Computed values

| Compound | Symmetry | Case | Functional | Remark | Result | expt. |
|---|---|---|---|---|---|---|
| NaHg2GaS4 | I-42m, tetragonal | ε_biax = +1.5% in the (001) plane | HSE06 | - | mean electron effective mass 0.16 m_e | - |
| Pb2SnSTeSe | Cmcm, orthorhombic | - | PET-OMat-S (machine-learned potential) | - | formation energy -0.42 eV/atom | - |
| C22H12N2O2S | P-1 | at 1 GPa | TM | doubtful | hole mass (harmonic mean over directions) 5.926 m_e | - |
| VWMo2Se8 | Imm2, orthorhombic | - | r²SCAN+D3(BJ) | - | density of states within about 0.4 eV of the Fermi level 0.271 states/eV per atom | - |
| HfPd7 | Fm-3m, cubic | pressurized to 6 GPa | r²SCAN | - | volume 14.9 Å³/atom | - |
| SbNO | I212121, orthorhombic | - | LDA | doubtful: it relaxed to a cell whose proportions differ from the given one's by over 8% | mean electron effective mass 0.39 m_e | - |
| In6Ga2N | Fm-3m, cubic | with the lattice vectors of Sc6Ga2N | r²SCAN | - | bulk modulus 113 GPa | - |
| Mg2Sc3MnS8 | R-3m, rhombohedral | - | LDA | doubtful: the smearing may have much effect on the result | net magnetic moment 0.29 μB/atom | - |
| Na2LiCa6N3S3 | C2/m | - | PET-OMat-S (machine-learned potential) | - | lowest optical phonon at the zone centre (negative if imaginary) -54.00 cm⁻¹ | - |
| CaAuSb | P63mc, hexagonal | - | PET-OMat-S (machine-learned potential) | without LO-TO splitting | highest zone-center phonon frequency 190 cm-1 | - |
| Fe2InSi | P4/mmm, tetragonal | - | HSE06 | doubtful: the cell isn't fully relaxed | calculated band gap 0.00 eV | - |
| K2Zr2O5 | C2/m | on the lattice of K2Ti2O5 | r²SCAN | - | median energy of the optical transitions 9.534 eV | - |
| HgMg3S3Te | R3m, rhombohedral | with the lattice vectors of HgCd3S3Te | PBEsol | doubtful: the gap is so narrow that the bands may be crossed or inverted | calculated smallest direct gap 0.114 eV | - |
| cobalt(II) oxide | F-43m, cubic | magnetic configuration: parallel | rVV10 | - | density of states within about 0.4 eV of the Fermi level 1.081 states/eV per atom; spin polarisation near the Fermi level -28.47 %; largest spin moment on one atom 2.118 μB | CoO (rock salt, Fm-3m): ordered moment 3.7 μB (for Co) |
| Sr2RuS4 | I4/mmm, tetragonal | - | PBEsol+DMFT | - | largest lasting moment of a d shell in the paramagnet 0.445 μB; largest instantaneous moment of a d shell 1.578 μB; mass enhancement of the quasiparticles 1.343 | - |
| Sr2W3O8 | C2/m, monoclinic | with the lattice vectors of Sr2V3O8 | SCAN+rVV10 | doubtful: a missing or small moment may come from starting with too little spin, or none | calculated band gap 0.00 eV | - |